compound & symmetry & system & functional & remark & result \\
\hline
HfGeO4 & Cmmm & - & MS2 & - & hole effective mass mh* harmonically averaged over directions 1.683 mₑ \\
Mg3ZnF8 & Immm & - & PBE+D3(BJ) & doubtful & hole effective mass mh* harmonically averaged over directions 2.097 mₑ \\
BAlN₂ & R3m & - & PBE & doubtful & hole effective mass mh* harmonically averaged over directions 0.701 mₑ \\
CsO₃Cl & R3m & - & WC & - & hole effective mass mh* harmonically averaged over directions 2.574 mₑ \\
In2AlP2As & P3m1 & - & PBEsol & - & hole effective mass mh* harmonically averaged over directions 0.161 mₑ; VRH shear modulus G 34.24 GPa; Young's modulus (Voigt–Reuss–Hill average) 88.11 GPa; c11 121.7 GPa; c12 46.34 GPa \\
NaNCO & R3m & - & MS2 & - & hole effective mass mh* harmonically averaged over directions 2.412 mₑ \\
rock-salt BaS & Fm-3m & -2% biaxial strain in the (001) plane & PBE & - & hole effective mass mh* harmonically averaged over directions 0.556 mₑ; strain-induced change in total energy 9.276 meV/atom; ⟨σ∥⟩ (tension positive) -2.304 GPa \\
rock-salt LiCl & Fm-3m & - & rSCAN & - & hole effective mass mh* harmonically averaged over directions 1.155 mₑ \\
GaAlN₂ & P3m1 & - & PBE & - & hole effective mass mh* harmonically averaged over directions 0.627 mₑ \\
RbO₃Cl & R3m & - & PBEsol & - & hole effective mass mh* harmonically averaged over directions 3.114 mₑ \\
Zn₂STe & R3m & - & LDA & - & hole effective mass mh* harmonically averaged over directions 0.190 mₑ \\
Na₄MgZn₃As₄ & I-42m & - & PBEsol & - & hole effective mass mh* harmonically averaged over directions 0.143 mₑ; VRH shear modulus G 23.89 GPa; Young's modulus (Voigt–Reuss–Hill average) 60.02 GPa; highest Γ-point phonon frequency of the simulation cell 294.0 1/cm; mixing energy relative to NaMgAs and NaZnAs in the P4/nmm structure -1.745 meV/atom; Poisson's ratio (Voigt–Reuss–Hill average) 0.256 \\